Simulation summary

## a-InGaZnO₄ obtained at a quenching rate of 3 K ps⁻¹, O atom (neighbours Ga at 1.83 Å (which has 4 O), In at 2.05 Å (5 O), In at 2.23 Å (6 O)), defect-free, quenched sample 5, 1 eV broadening, energy scale calibrated to ZnO's measured peak
r2SCAN with a full core hole results
remark: such values missed their lab check; a learned potential made the glass
onset of the O K-edge absorption (where the cross-section reaches 0.25 Mb): 531.63 eV
centroid of the O K-edge absorption (over 528 to 548 eV): 538.46 eV
peak energy of the O K-edge absorption (1st of 3 peaks): 533.8 eV
peak energy of the O K-edge absorption (2nd of 3 peaks): 536.4 eV
peak energy of the O K-edge absorption (3rd of 3 peaks): 540.9 eV

## amorphous Ga-Zn oxide (Ga:Zn = 2:1), mean spectrum of 64 random O atoms, defect-free, 1 eV broadening, energy scale calibrated to ZnO's measured peak
r2SCAN with half a core hole results
remark: such values missed their lab check; a learned potential made the glass
onset of the O K-edge absorption (where the cross-section reaches 0.25 Mb): 532.71 eV
centroid of the O K-edge absorption (over 528 to 548 eV): 539.22 eV
peak energy of the O K-edge absorption (the only peak): 537.8 eV